{"formula": "CuP2TeO8", "sg": "P2_1/m", "xc": "r2SCAN+U", "energy above hull [meV/atom]": 24, "density [g/cm³]": 4.18, "formation energy with spin-orbit coupling [eV/atom]": -1.855}
{"formula": "RbTlIrCl6", "sg": "P312", "xc": "hybrid DFT (HSE06)", "sizes of the largest moments within atomic spheres (Tl) [μB]": 0.21, "sizes of the largest moments within atomic spheres (Ir) [μB]": 0.19}
{"formula": "Zr3Fe7Co2", "sg": "R-3m", "xc": "DFT (r2SCAN)", "electrons per atom (filled shells, Zr 4d)": 3.2, "band centre from the Fermi level (filled shells, Zr 4d) [eV]": -2.45, "electrons per atom (filled shells, Fe 3d)": 6.7, "band centre from the Fermi level (filled shells, Fe 3d) [eV]": -2.68, "electrons per atom (filled shells, Co 3d)": 7.8, "band centre from the Fermi level (filled shells, Co 3d) [eV]": -2.67}
{"formula": "Sc3Ni2Ga7", "sg": "Cmmm", "xc": "DFT (r2SCAN)", "colour CIELAB (L*)": 76, "colour CIELAB (a*)": 2, "colour CIELAB (b*)": 2, "colour CIELAB (C*)": 3}